Formula & Symmetry & Theory & Stiffness coefficient c$_{11}$ [GPa] & Stiffness coefficient c$_{12}$ [GPa] & Stiffness coefficient c$_{13}$ [GPa] & Stiffness coefficient c$_{33}$ [GPa] & Stiffness coefficient c$_{44}$ [GPa] & Stiffness coefficient c$_{66}$ [GPa] \\
\hline
Sc$_{4}$TiN$_{5}$ & I4/mmm, tetragonal & r2SCAN meta-GGA & 462 & 101 & 112 & 454 & 184 & 169 \\